First-principles data

* In3AlSb2As2 (#25): r2SCAN meta-GGA atomic volume 30.2 Å³/atom